DFT results

BEEF-vdW gives Rh9WSc2 (P4/mmm) a density of states within about 0.4 eV of the Fermi level of 0.883 states/eV per atom.